{"formula": "Si0.59B0.41OxNy glass (N/(N+O) = 0.52)", "xc": "r2SCAN+rVV10", "remark": "a learned potential made the glass; the cells have voids", "high-frequency dielectric constant": 2.99, "static dielectric constant ε0": 5.37}
{"formula": "Sr0.47Si0.26Al0.2Y0.07O1.395 glass", "xc": "a learned potential", "mass density [g/cc]": 3.758, "number density [atoms/nm³]": 65.768, "average coordination number of the cations": 5.480}